- rhombohedral LaGaO₃ (R3̄c): the study of doping limits (r2SCAN, against HSE06's band edges) n-type doping limit below the conduction-band bottom 1.24 eV, p-type doping limit above the valence-band top 1.19 eV
- Al4GeSb2Se (I-42m): the study of doping limits (r2SCAN+rVV10, against HSE06's band edges) n-type doping limit below the conduction-band bottom 0.49 eV, p-type doping limit above the valence-band top 0.57 eV
- wurtzite AlN: the study of doping limits (r2SCAN, against HSE06's band edges) n-type doping limit below the conduction-band bottom -0.21 eV, p-type doping limit above the valence-band top 0.23 eV, higher doping limit 0.23 eV
- Cu₂MgSnSe₄ (I4̄): the study of doping limits (r2SCAN, against HSE06's band edges) n-type doping limit below the conduction-band bottom 0.26 eV, p-type doping limit above the valence-band top 0.24 eV, higher doping limit 0.26 eV
- Li₂Ti₄O₉ (P3̄c1): the study of doping limits (r2SCAN, against HSE06's band edges) n-type doping limit below the conduction-band bottom 0.29 eV, p-type doping limit above the valence-band top 2.37 eV
- Ag₂SiTe₂Se (Cmc2₁): the study of doping limits (r2SCAN+rVV10, against HSE06's band edges) n-type doping limit below the conduction-band bottom 0.73 eV, p-type doping limit above the valence-band top -0.08 eV
- SrCaMgP₂ (Cmc2₁): the study of doping limits (r2SCAN, against HSE06's band edges) n-type doping limit below the conduction-band bottom -0.386 eV, p-type doping limit above the valence-band top 0.09 eV
- CsNbN₂ (Pbca): the study of doping limits (r2SCAN, against HSE06's band edges) n-type doping limit below the conduction-band bottom -0.479 eV
- LaBi₂O₄I (P4/mmm): the study of doping limits (r2SCAN, against HSE06's band edges) n-type doping limit below the conduction-band bottom -0.03 eV, p-type doping limit above the valence-band top 0.54 eV
- Bi₂Sn₃Se₆ (R3̄m): the study of doping limits (r2SCAN+rVV10, against HSE06's band edges) n-type doping limit below the conduction-band bottom 0.166 eV, p-type doping limit above the valence-band top 0.12 eV
- Ge₃As₂P (C2/m): the study of doping limits (r2SCAN+rVV10, against HSE06's band edges) n-type doping limit below the conduction-band bottom 0.12 eV, p-type doping limit above the valence-band top -0.36 eV, lower doping limit -0.36 eV
- Sc₂CO (R3̄m): the study of doping limits (r2SCAN, against HSE06's band edges) n-type doping limit below the conduction-band bottom -0.84 eV, p-type doping limit above the valence-band top 0.40 eV
- CdAlAsSe (R3m): the study of doping limits (r2SCAN+rVV10, against HSE06's band edges) n-type doping limit below the conduction-band bottom 0.13 eV, p-type doping limit above the valence-band top 0.63 eV, higher doping limit 0.63 eV
- MgZn₂S₃ (Cmc2₁): the study of doping limits (r2SCAN, against HSE06's band edges) n-type doping limit below the conduction-band bottom 0.28 eV, p-type doping limit above the valence-band top -0.03 eV
- Ruddlesden-Popper Ba₂ZrO₄: the study of doping limits (r2SCAN, against HSE06's band edges) n-type doping limit below the conduction-band bottom -0.45 eV, p-type doping limit above the valence-band top 0.86 eV, lower doping limit -0.45 eV
- Ag₃VO₄ (C2/c): the study of doping limits (r2SCAN, against HSE06's band edges) n-type doping limit below the conduction-band bottom 0.65 eV
- stannite-type CuZn₂InSe₄: the study of doping limits (r2SCAN+rVV10, against HSE06's band edges) n-type doping limit below the conduction-band bottom 0.28 eV, p-type doping limit above the valence-band top 0.26 eV, lower doping limit 0.26 eV
- Sr₂(CN₂)F₂ (Cmce): the study of doping limits (r2SCAN+rVV10, against HSE06's band edges) n-type doping limit below the conduction-band bottom 0.88 eV
- K₃Tl(TeO₃)₂ (P3̄): the study of doping limits (r2SCAN, against HSE06's band edges) n-type doping limit below the conduction-band bottom 1.95 eV
- Zn₂SnGeP₄ (I4̄): the study of doping limits (r2SCAN, against HSE06's band edges) n-type doping limit below the conduction-band bottom 0.39 eV, p-type doping limit above the valence-band top -0.03 eV, lower doping limit -0.03 eV
- Sm₂HgO₄ (C2/m): the study of doping limits (r2SCAN, against HSE06's band edges) n-type doping limit below the conduction-band bottom 0.79 eV, p-type doping limit above the valence-band top 1.02 eV
- PbBi₂Se₄ (R3̄m): the study of doping limits (r2SCAN+rVV10, against HSE06's band edges) n-type doping limit below the conduction-band bottom 0.02 eV, p-type doping limit above the valence-band top 0.24 eV
- PbBi₄Te₇ (P3̄m1): the study of doping limits (r2SCAN+rVV10, against HSE06's band edges) n-type doping limit below the conduction-band bottom 0.17 eV, p-type doping limit above the valence-band top 0.19 eV
- IrAsTe (P2₁3): the study of doping limits (r2SCAN+rVV10, against HSE06's band edges) n-type doping limit below the conduction-band bottom 0.05 eV, p-type doping limit above the valence-band top 0.22 eV, lower doping limit 0.05 eV
- Ag₂HgGeSe₄ (I4̄): the study of doping limits (r2SCAN, against HSE06's band edges) n-type doping limit below the conduction-band bottom -0.19 eV, p-type doping limit above the valence-band top 0.32 eV
- ordered MgTe₀.₇₅Se₀.₂₅ (Pmm2): the study of doping limits (r2SCAN+rVV10, against HSE06's band edges) n-type doping limit below the conduction-band bottom -0.40 eV, p-type doping limit above the valence-band top 0.23 eV, lower doping limit -0.40 eV
- Ba₃Sn₂O₇ (I4/mmm): the study of doping limits (r2SCAN+rVV10, against HSE06's band edges) n-type doping limit below the conduction-band bottom -0.72 eV, p-type doping limit above the valence-band top 0.81 eV
- Mg₂InSbN₄ (Pmn2₁): the study of doping limits (r2SCAN+rVV10, against HSE06's band edges) n-type doping limit below the conduction-band bottom -0.009 eV, p-type doping limit above the valence-band top 1.46 eV
- PbSb2O6 (P-31m): the study of doping limits (r2SCAN, against HSE06's band edges) n-type doping limit below the conduction-band bottom -0.30 eV, p-type doping limit above the valence-band top 0.10 eV
- In3AlO6 (R-3): the study of doping limits (r2SCAN, against HSE06's band edges) n-type doping limit below the conduction-band bottom -1.39 eV, p-type doping limit above the valence-band top 0.95 eV
- pyrochlore Sm₂Pt₂O₇: the study of doping limits (r2SCAN, against HSE06's band edges) n-type doping limit below the conduction-band bottom -0.06 eV, p-type doping limit above the valence-band top -0.79 eV
- black phosphorus (P): the study of doping limits (r2SCAN+rVV10, against HSE06's band edges) n-type doping limit below the conduction-band bottom -0.95 eV, p-type doping limit above the valence-band top -1.47 eV, lower doping limit -1.47 eV